{"compound": "SnHfSi₂O₈", "space_group": "P2", "method": "DFT-r2SCAN", "calculated smallest direct gap [eV]": 4.348}
{"compound": "InAl3O6", "space_group": "Cm", "system": "-0.5% biaxial strain in the (001) plane", "method": "PW91", "calculated smallest direct gap [eV]": 3.361}
{"compound": "lead scandium tantalate", "space_group": "P4/mmm", "system": "on the lattice of Ba2ScTaO6", "method": "DFT-PBE", "calculated smallest direct gap [eV]": 2.191}
{"compound": "AgIn₂F₃", "space_group": "P3̄m1", "method": "PBE0@PBE", "calculated smallest direct gap [eV]": 2.630}
{"compound": "AlGa₂YN₄", "space_group": "Pm", "system": "-1.6% biaxial strain in the (001) plane", "method": "DFT (LDA)", "calculated smallest direct gap [eV]": 2.216}
{"compound": "wurtzite aluminum nitride", "space_group": "P6₃mc", "system": "-1.5% biaxial strain in the (0001) plane, other dimensions held", "experiment": "unstrained AlN (adamantine, P63mc): band gap = 6.2 eV (300 K)", "method": "HSE06@PBE", "calculated smallest direct gap [eV]": 5.764}
{"compound": "Cd₄SSeTe₂", "space_group": "Pm", "system": "at 4 GPa", "method": "optB86b-vdW", "calculated smallest direct gap [eV]": 0.155}
{"compound": "Hf₂N₂O", "space_group": "P2₁/m", "method": "SCAN", "calculated smallest direct gap [eV]": 2.209}